First-principles data

Calculations on the second intermediate that forms as water, with the help of H3PO4, splits the Si–N bond of the silicon nitride model cluster Si(NHSiH3)F2-NHSiH3 in aqueous solution (3 further explicit waters, etchant at 1 mol/L, associative path; at this point: adduct) with B3LYP-D4/C-PCM yield a Si-N distance (bond to the leaving group) of 1.709 Å, a Si-O distance (new bond) of 1.688 Å and an angle between the new bond and the bond to the leaving group of 123 degrees.

Calculations on the first transition state in the aqueous cleavage of the Si-N bond of Si(OH)3-NHSi(OH)3 (a cluster model of silicon nitride) by HF with H3O⁺ (3 further explicit waters, etchant at 1 mol/L, its parts already together, associative path; at this point: Si-F forms and 2 H transfers) with B3LYP-D4/C-PCM yield a Si-N distance (bond to the leaving group) of 1.889 Å, a magnitude of the imaginary frequency of 248 cm-1, a Si-F distance (forming bond) of 2.235 Å and an angle between the forming bond and the bond to the leaving group of 175 degrees.

Calculations on the fifth transition state in the aqueous cleavage of the Si-N bond of Si(NH2)2(OH)-N(SiH3)2 (a cluster model of silicon nitride) by acid hydrolysis with H3O⁺ (3 further explicit waters, etchant at 1 mol/L, associative path; at this point: Si-N breaks) with B3LYP-D4/C-PCM yield a Si-N distance (bond to the leaving group) of 2.640 Å and a magnitude of the imaginary frequency of 90 cm-1.

Calculations on the sixth transition state in the aqueous cleavage of the Si-N bond of Si(NH2)3-NHSiH3 (a cluster model of silicon nitride) by H3PO4 with H3O⁺ (3 further explicit waters, etchant at 1 mol/L, its parts already together, associative path; at this point: Si-N breaks) with B3LYP-D4/C-PCM yield a Si-N distance (bond to the leaving group) of 3.002 Å and a magnitude of the imaginary frequency of 75 cm-1.

With B3LYP-D4/C-PCM, we obtain for the fourth transition state in the aqueous cleavage of the Si-N bond of Si(CH3)(NH2)2-NHSiH3 (a cluster model of SiCN) by acid hydrolysis with H3O⁺ (3 further explicit waters, etchant at 1 mol/L, associative path; at this point: Si-N breaks) a Si-N distance (bond to the leaving group) of 2.623 Å and a magnitude of the imaginary frequency of 79 cm-1.

With B3LYP-D4/C-PCM, we obtain for the third intermediate in the aqueous cleavage of the Si-N bond of Si(OSiH3)3-NHSiH3 (a cluster model of silicon oxynitride) by F⁻ (3 further explicit waters, etchant at 1 mol/L, associative path; at this point: adduct) a Si-N distance (bond to the leaving group) of 2.024 Å, a Si-F distance (new bond) of 1.713 Å and an angle between the new bond and the bond to the leaving group of 85 degrees.

With B3LYP-D4/C-PCM, we obtain for the third intermediate in the aqueous cleavage of the Si-N bond of SiF3-NHSiH3 (a cluster model of silicon nitride) by F⁻ with NH4⁺ (3 further explicit waters, etchant at 1 mol/L, its parts already together, associative path; at this point: adduct) a Si-N distance (bond to the leaving group) of 1.970 Å, a Si-O distance (new bond) of 1.837 Å and an angle between the new bond and the bond to the leaving group of 86 degrees.

With B3LYP-D4/C-PCM, we obtain for the first transition state in the aqueous cleavage of the Si-N bond of Si(OH)2-NH in the ring Si(OH)2NH(SiH2NH)2 (a cluster model of silicon nitride) by acid hydrolysis with H3O⁺ (3 further explicit waters, etchant at 1 mol/L, associative path; at this point: Si-O forms) a Si-N distance (bond to the leaving group) of 1.887 Å, a magnitude of the imaginary frequency of 97 cm-1, a Si-O distance (forming bond) of 2.456 Å and an angle between the forming bond and the bond to the leaving group of 173 degrees.

Calculations on the first transition state in the aqueous cleavage of the Si-N bond of Si(OH)3-NHSi(OH)3 (a cluster model of silicon nitride) by HF (3 further explicit waters, etchant at 1 mol/L, associative path; at this point: Si-F forms) with B3LYP-D4/C-PCM yield a Si-N distance (bond to the leaving group) of 1.833 Å, a magnitude of the imaginary frequency of 182 cm-1, a Si-F distance (forming bond) of 2.309 Å and an angle between the forming bond and the bond to the leaving group of 78 degrees.

With B3LYP-D4/C-PCM, we obtain for the third intermediate in the aqueous cleavage of the Si-N bond of Si(NH2)3-N(SiH3)2 (a cluster model of silicon nitride) by HF (3 further explicit waters, etchant at 1 mol/L, associative path; at this point: adduct) a Si-N distance (bond to the leaving group) of 1.851 Å.

Calculations on the first intermediate in the aqueous cleavage of the Si-N bond of SiF3-N(SiH3)2 (a cluster model of silicon nitride) by HF with HCl (3 further explicit waters, etchant at 1 mol/L, its parts already together, associative path; at this point: adduct) with B3LYP-D4/C-PCM yield a Si-N distance (bond to the leaving group) of 1.724 Å.

With B3LYP-D4/C-PCM, we obtain for the intermediate in the aqueous cleavage of the Si-N bond of Si(NHSiH3)3-NH2 (a cluster model of silicon nitride) by H2O2 (keeping its O-O bond) (3 further explicit waters, etchant at 1 mol/L, associative path; at this point: adduct) a Si-N distance (bond to the leaving group) of 2.000 Å, a Si-O distance (new bond) of 1.816 Å and an angle between the new bond and the bond to the leaving group of 175 degrees.

Calculations on intermediate 1 for Si-N cleavage of Si(NH2)3-NHSi(OH)3 (Si3N4 cluster model) by HF in aqueous solution (3 further explicit waters, etchant at 1 mol/L, associative path; at this point: adduct) with B3LYP-D4/C-PCM yield a Si-N distance (bond to the leaving group) of 1.748 Å, a Si-F distance (new bond) of 1.720 Å and an angle between the new bond and the bond to the leaving group of 92 degrees.

Calculations on the first intermediate in the aqueous cleavage of the Si-N bond of Si(NH2)3-NH2 (a cluster model of silicon nitride) by water (3 further explicit waters, in pure water, associative path; at this point: adduct) with B3LYP-D4/C-PCM yield a Si-N distance (bond to the leaving group) of 1.761 Å, a Si-O distance (new bond) of 1.734 Å and an angle between the new bond and the bond to the leaving group of 97 degrees.

With B3LYP-D4/C-PCM, we obtain for intermediate 2 of the SiF3-N(SiH3)2 + H3PO4 reaction (Si–N cleavage, aqueous, silicon nitride cluster model) (3 further explicit waters, etchant at 1 mol/L, associative path; at this point: adduct) a Si-N distance (bond to the leaving group) of 1.962 Å, a Si-O distance (new bond) of 1.663 Å and an angle between the new bond and the bond to the leaving group of 86 degrees.

With B3LYP-D4/C-PCM, we obtain for the second reaction intermediate for cleavage of the Si–N bond in Si(NHSiH3)2(NH2)-NH2 (silicon nitride cluster model) by HF2⁻ in aqueous solution (3 further explicit waters, etchant at 1 mol/L, associative path; at this point: adduct) a Si-N distance (bond to the leaving group) of 1.997 Å, a Si-F distance (new bond) of 1.741 Å and an angle between the new bond and the bond to the leaving group of 179 degrees.